Simulation summary

r2SCAN+SOC run on intermetallic Au₂Cu₄Sn₃Bi₃ (P3m1), neutral Cu monovacancy (site 1 of 4), 36 atoms per supercell finished: mean density of states in a window of roughly ±0.4 eV centred on EF = 0.402 states/eV per atom
r2SCAN+rVV10 run on MgFeC₂O₆ (R3̄), Cd on the Fe site, 1/4 substitution finished: mean density of states in a window of roughly ±0.4 eV centred on EF = 0.022 states/eV per atom, DOS spin polarization near EF = -100 %, total spin magnetic moment of the cell = 12 μB, largest single-site spin moment (m_max) = 3.590 μB
GGA-PBEsol run on Mg6GaAl (P4/mmm), neutral Al vacancy, 64-atom cell finished: mean density of states in a window of roughly ±0.4 eV centred on EF = 0.390 states/eV per atom
r²SCAN run on intermetallic CaPtPdGa₂ (I4̄m2) finished: mean density of states in a window of roughly ±0.4 eV centred on EF = 0.463 states/eV per atom
GGA-PBEsol run on BaNbNiAs2 (I-4m2), Sb substituting for As, 1 in 10 finished: mean density of states in a window of roughly ±0.4 eV centred on EF = 0.732 states/eV per atom
GGA-PBEsol run on scandium silicide (Sc₃Si₅) (P1), neutral Si monovacancy (8-fold site), 32 atoms per supercell finished: mean density of states in a window of roughly ±0.4 eV centred on EF = 0.375 states/eV per atom
r2SCAN-L run on holmium platinum antimonide (HoPtSb) (F4̄3m) finished: mean density of states in a window of roughly ±0.4 eV centred on EF = 1.683 states/eV per atom, DOS spin polarization near EF = -74.98 %, largest single-site spin moment (m_max) = 3.523 μB
LDA run on Al₂NAs (P3m1), Si on the N site, 1/9 substitution finished: mean density of states in a window of roughly ±0.4 eV centred on EF = 0.126 states/eV per atom
SOGGA run on NiSbAs (Pmn2₁), neutral N at an interstitial site, 24 atoms per supercell finished: mean density of states in a window of roughly ±0.4 eV centred on EF = 0.424 states/eV per atom
optPBE-vdW run on Ba₈Rh₂AsP (P1̄) finished: mean density of states in a window of roughly ±0.4 eV centred on EF = 0.696 states/eV per atom
GGA-PBEsol run on intermetallic Fe₅Rh₃ (Im3̄m) finished: mean density of states in a window of roughly ±0.4 eV centred on EF = 0.847 states/eV per atom, DOS spin polarization near EF = -48.14 %, largest single-site spin moment (m_max) = 3.013 μB, magnetocrystalline anisotropy energy (positive for an easy axis) = 0.000 meV atom⁻¹, magnetocrystalline anisotropy energy per unit volume (positive values favor an easy axis) = 0.000 MJ/m³, orbital moment m_orb of the most strongly magnetic element = 0.064 μB
HSE run on Ti₅C₄N (R3̄m) finished: mean density of states in a window of roughly ±0.4 eV centred on EF = 0.155 states/eV per atom
r²SCAN run on intermetallic Mo₅RuIrAl (Pmm2) finished: mean density of states in a window of roughly ±0.4 eV centred on EF = 0.583 states/eV per atom
GGA-PBEsol run on intermetallic PtCu₈ (I4/mmm), neutral C at an interstitial site, 27 atoms per supercell finished: mean density of states in a window of roughly ±0.4 eV centred on EF = 0.313 states/eV per atom
TM run on intermetallic BaPd₂Al₉ (P6/mmm), neutral Al-on-Pd antisite defect, 24 atoms per supercell finished: mean density of states in a window of roughly ±0.4 eV centred on EF = 0.415 states/eV per atom
r2SCAN-L run on lithium strontium niobium oxide (Li₃SrNb₄O₁₂) (Im3̄) finished: mean density of states in a window of roughly ±0.4 eV centred on EF = 0.153 states/eV per atom
SOGGA run on HfIr2Zn (Fm-3m), Al substituting for Zn, 1 in 8 (remark: doubtful) finished: mean density of states in a window of roughly ±0.4 eV centred on EF = 0.394 states/eV per atom
HSE run on Y3AlN (Cmcm), (110) surface, 10.2 Å film finished: mean density of states in a window of roughly ±0.4 eV centred on EF = 0.522 states/eV per atom
GGA-PBEsol run on intermetallic Pt₃Ag₄ (R3), Au on the Ag site (site 1 of 2), 1/16 substitution finished: mean density of states in a window of roughly ±0.4 eV centred on EF = 0.670 states/eV per atom
GGA-PBEsol run on intermetallic Co₂AuAgSn₄ (P2/m), neutral Co-on-Sn antisite defect (next to 2 Ag, 1 Au, 3 Co and 3 Sn), 32 atoms per supercell finished: mean density of states in a window of roughly ±0.4 eV centred on EF = 0.674 states/eV per atom, DOS spin polarization near EF = -9.16 %, total spin magnetic moment of the cell = 3.188 μB, largest single-site spin moment (m_max) = 1.832 μB
r²SCAN run on Sc₃GeTe₂ (C2/c) finished: mean density of states in a window of roughly ±0.4 eV centred on EF = 0.402 states/eV per atom
EV93 run on hafnium tantalum molybdenum carbide (HfTa₂MoC₄) (I4̄m2), Sn on the Ta site (site 1 of 2), 6.25% Sn doping finished: mean density of states in a window of roughly ±0.4 eV centred on EF = 0.350 states/eV per atom
GGA-PBEsol run on Sn₃Ge₅C₂ (Imm2), Sb on the Ge site (next to 2 Ge and 2 Sn), 1/25 substitution finished: mean density of states in a window of roughly ±0.4 eV centred on EF = 0.224 states/eV per atom
HSE run on Ir5GaAl4 (P4/mmm), neutral Ga-on-Al antisite (site 2 of 2), 40-atom cell finished: mean density of states in a window of roughly ±0.4 eV centred on EF = 0.245 states/eV per atom